Calculated properties

Task: estimate the GGA-PBE result for ordered Sr₀.₇₅Ca₀.₂₅Mg₂ in P3m1 (remark: doubtful: it includes the strain energy of another functional's geometry).
Answer: excess enthalpy over a mechanical mixture of P63/mmc SrMg₂ and P63/mmc CaMg₂ 2.971 meV atom⁻¹